DFT results

compound, symmetry, method, net magnetic moment μ [Bohr magnetons per atom]
CaFe₅As₃, "P2₁/m, no. 11", r2SCAN+rVV10, 0.40
K₂MnS₂, "Ibam, no. 72", r²SCAN, 0.00
SrAlIO₆, "P3̄1c, no. 163", r²SCAN, 0.00
CeCrN2, Pnma, GGA-PBEsol, 0.00
TiW₃N₄, "Pm3̄m, no. 221", r²SCAN, 0.00
Nb₃Ga₂, "P4/mbm, no. 127", r²SCAN, 0.00
Ti2SnO6, Pbcn, r2SCAN+U+rVV10, 0.00
La₃Ni₄Ga₄, "I4̄3m, no. 217", r²SCAN, 0.11
Ta₆Cu₈Be₁₅, "Fm3̄m, no. 225", r²SCAN, 0.00
Hf₆FeGa₂, "P6̄2m, no. 189", r²SCAN, 0.00
Bi₂O₂(SO₄), "C2/c, no. 15", r²SCAN, 0.00
Hf3ZrN, C2/m, r²SCAN, 0.00
Sr₄PbO₆, "R3̄c, no. 167", r²SCAN, 0.00
CaMn2F6, P42/mnm, r2SCAN+U, 0.00
Ba₂SrY₂Cu₂PtO₁₀, "C2/m, no. 12", r2SCAN+U+rVV10, 0.00
zircon-type TaBO₄, -, r²SCAN, 0.00